gaseous Ru(C6H6)(cod)⁻, doublet, anion of: (benzene)(1,5-cyclooctadiene)ruthenium; ωB97X-D3(BJ) (remark: the ion is at best metastable); Hirshfeld charge on the Ru atom: 0.39 e; Hirshfeld charge on the benzene ligand: -0.61 e; Hirshfeld charge on the 1,5-cyclooctadiene ligand: -0.78 e; Hirshfeld spin population on the Ru atom: 0.07; Hirshfeld spin population on the benzene ligand: 0.84; Hirshfeld spin population on the 1,5-cyclooctadiene ligand: 0.09
gaseous Ru(chd)(CO)3, name: tricarbonyl(1,3-cyclohexadiene)ruthenium; ωB97X-D3(BJ); Hirshfeld charge on the Ru atom: 0.29 e; Hirshfeld charge on the 1,3-cyclohexadiene ligand: -0.13 e; least positive Hirshfeld charge on one carbonyl ligand: -0.05 e; most positive Hirshfeld charge on one carbonyl ligand: -0.04 e
gaseous RuH2(PF3)3, name: dihydridotris(trifluorophosphine)ruthenium; ωB97X-D3(BJ); Hirshfeld charge on the Ru atom: 0.06 e; least positive Hirshfeld charge on one H atom: -0.09 e; most positive Hirshfeld charge on one H atom: -0.05 e; least positive Hirshfeld charge on one trifluorophosphine ligand: -0.01 e; most positive Hirshfeld charge on one trifluorophosphine ligand: 0.04 e
gaseous Ru(EtCp)(dmpd), name: (2,4-dimethylpentadienyl)(ethylcyclopentadienyl)ruthenium (DER); ωB97X-D3(BJ); Hirshfeld charge on the Ru atom: 0.34 e; Hirshfeld charge on the ethylcyclopentadienyl ligand: -0.11 e; Hirshfeld charge on the 2,4-dimethylpentadienyl ligand: -0.24 e
gaseous RuH3⁻, singlet, anion of: ruthenium trihydride; ωB97X-D3(BJ) (remark: a ground state's spin is unsure); Hirshfeld charge on the Ru atom: -0.32 e; Hirshfeld charge on each H atom: -0.23 e
gaseous RuBr2(CO), name: dibromo(carbonyl)ruthenium; ωB97X-D3(BJ); Hirshfeld charge on the Ru atom: 0.47 e; Hirshfeld charge on each Br atom: -0.23 e; Hirshfeld charge on the carbonyl ligand: 0.00 e; Hirshfeld spin population on the Ru atom: 1.76; Hirshfeld spin population on each Br atom: 0.13; Hirshfeld spin population on the carbonyl ligand: -0.03
gaseous Ru(CO)4(N2)⁻, doublet, in loosely held pieces, anion of: tetracarbonyl(dinitrogen)ruthenium; ωB97X-D3(BJ); Hirshfeld charge on the Ru atom: 0.07 e; Hirshfeld spin population on the Ru atom: 0.54
gaseous RuO2(OH)2, name: dihydroxodioxoruthenium; ωB97X-D3(BJ); Hirshfeld charge on the Ru atom: 0.89 e; Hirshfeld charge on each lone O on the central Ru: -0.29 e; least positive Hirshfeld charge on one hydroxo ligand: -0.16 e; most positive Hirshfeld charge on one hydroxo ligand: -0.15 e
gaseous Ru(CO)2⁻, doublet, anion of: dicarbonylruthenium; ωB97X-D3(BJ); Hirshfeld charge on the Ru atom: -0.09 e; Hirshfeld charge on each carbonyl ligand: -0.46 e; Hirshfeld spin population on the Ru atom: 1.08; Hirshfeld spin population on each carbonyl ligand: -0.04